Computed values

| Crystal | Space group | Functional | Result |
|---|---|---|---|
| Al1 Cu1 Sc1 Y1 | F-43m, No. 216 | r2SCAN | plasma frequency 3.38 eV; rms Fermi velocity 3.76 ×10⁵ m/s; resistivity times mean free path 17.0 ×10⁻¹⁶ Ω m² |
| Ca1 Y2 Zn3 | P4/mmm, No. 123 | r2SCAN | plasma frequency 3.96 eV; rms Fermi velocity 4.50 ×10⁵ m/s; resistivity times mean free path 14.9 ×10⁻¹⁶ Ω m²; lowest plasma frequency 3.38 eV; highest plasma frequency 4.23 eV; resistivity times mean free path along best axis 13.4 ×10⁻¹⁶ Ω m² |
| As1 Sc8 Si3 Te4 | R-3m, No. 166 | r2SCAN | plasma frequency 2.76 eV; rms Fermi velocity 5.68 ×10⁵ m/s; resistivity times mean free path 37.2 ×10⁻¹⁶ Ω m²; lowest plasma frequency 2.46 eV; highest plasma frequency 2.89 eV; resistivity times mean free path along best axis 34.6 ×10⁻¹⁶ Ω m² |
| Ca2Pd3ZnGe4 | P-4m2 | r2SCAN | plasma frequency 5.23 eV; rms Fermi velocity 6.93 ×10⁵ m/s; resistivity times mean free path 12.9 ×10⁻¹⁶ Ω m²; lowest plasma frequency 3.90 eV; highest plasma frequency 5.78 eV; resistivity times mean free path along best axis 10.6 ×10⁻¹⁶ Ω m² |
| Fe1 Mn1 Ti2 | Fm-3m, No. 225 | r2SCAN | plasma frequency 5.87 eV; rms Fermi velocity 4.31 ×10⁵ m/s; resistivity times mean free path 6.61 ×10⁻¹⁶ Ω m²; spin polarisation of current 3 % |
| Ca2 Ir2 Ni1 | Immm, No. 71 | r2SCAN | plasma frequency 5.55 eV; rms Fermi velocity 7.35 ×10⁵ m/s; resistivity times mean free path 12.3 ×10⁻¹⁶ Ω m²; lowest plasma frequency 1.37 eV; highest plasma frequency 7.86 eV; resistivity times mean free path along best axis 6.36 ×10⁻¹⁶ Ω m² |
| Co1 Ta2 V3 | R-3m, No. 166 | r2SCAN | plasma frequency 3.51 eV; rms Fermi velocity 2.98 ×10⁵ m/s; resistivity times mean free path 12.8 ×10⁻¹⁶ Ω m²; lowest plasma frequency 3.43 eV; highest plasma frequency 3.66 eV; resistivity times mean free path along best axis 11.8 ×10⁻¹⁶ Ω m² |
| Ag1 Mg2 Sr1 | Cmcm, No. 63 | r2SCAN | plasma frequency 4.47 eV; rms Fermi velocity 6.22 ×10⁵ m/s; resistivity times mean free path 16.9 ×10⁻¹⁶ Ω m²; lowest plasma frequency 3.60 eV; highest plasma frequency 4.87 eV; resistivity times mean free path along best axis 13.9 ×10⁻¹⁶ Ω m² |
| Ba1 Mg1 Pd1 Sn2 | I-4m2, No. 119 | r2SCAN | plasma frequency 4.40 eV; rms Fermi velocity 7.21 ×10⁵ m/s; resistivity times mean free path 18.8 ×10⁻¹⁶ Ω m²; lowest plasma frequency 4.23 eV; highest plasma frequency 4.70 eV; resistivity times mean free path along best axis 17.1 ×10⁻¹⁶ Ω m² |
| Cu3 Ni1 Y2 | Pmm2, No. 25 | r2SCAN | plasma frequency 4.81 eV; rms Fermi velocity 4.93 ×10⁵ m/s; resistivity times mean free path 11.4 ×10⁻¹⁶ Ω m²; lowest plasma frequency 4.10 eV; highest plasma frequency 5.24 eV; resistivity times mean free path along best axis 9.74 ×10⁻¹⁶ Ω m² |
| Co1 Ga8 Gd2 | P4/mmm, No. 123 | r2SCAN | plasma frequency 4.34 eV; rms Fermi velocity 6.08 ×10⁵ m/s; resistivity times mean free path 16.8 ×10⁻¹⁶ Ω m²; lowest plasma frequency 2.79 eV; highest plasma frequency 4.94 eV; resistivity times mean free path along best axis 13.3 ×10⁻¹⁶ Ω m² |
| Ba3Pd7Al2 | R-3m | r2SCAN | plasma frequency 3.15 eV; rms Fermi velocity 4.65 ×10⁵ m/s; resistivity times mean free path 24.4 ×10⁻¹⁶ Ω m²; lowest plasma frequency 2.64 eV; highest plasma frequency 3.98 eV; resistivity times mean free path along best axis 16.1 ×10⁻¹⁶ Ω m² |
| Y8As3Se4 | C2/m | r2SCAN+rVV10 | plasma frequency 2.90 eV; rms Fermi velocity 4.56 ×10⁵ m/s; resistivity times mean free path 29.7 ×10⁻¹⁶ Ω m²; lowest plasma frequency 2.72 eV; highest plasma frequency 3.11 eV; resistivity times mean free path along best axis 26.8 ×10⁻¹⁶ Ω m² |
| Co1 Fe4 Rh1 Si2 | P-4m2, No. 115 | r2SCAN | plasma frequency 4.37 eV; rms Fermi velocity 4.31 ×10⁵ m/s; resistivity times mean free path 13.5 ×10⁻¹⁶ Ω m²; lowest plasma frequency 4.36 eV; highest plasma frequency 4.40 eV; resistivity times mean free path along best axis 13.3 ×10⁻¹⁶ Ω m² |
| Pd1 S8 Ti4 | F-43m, No. 216 | r2SCAN | plasma frequency 0.97 eV; rms Fermi velocity 2.31 ×10⁵ m/s; resistivity times mean free path 136 ×10⁻¹⁶ Ω m² |
| Cu1 La1 Pd2 | Pnma, No. 62 | r2SCAN | plasma frequency 2.77 eV; rms Fermi velocity 4.08 ×10⁵ m/s; resistivity times mean free path 27.8 ×10⁻¹⁶ Ω m²; lowest plasma frequency 2.43 eV; highest plasma frequency 3.14 eV; resistivity times mean free path along best axis 22.1 ×10⁻¹⁶ Ω m² |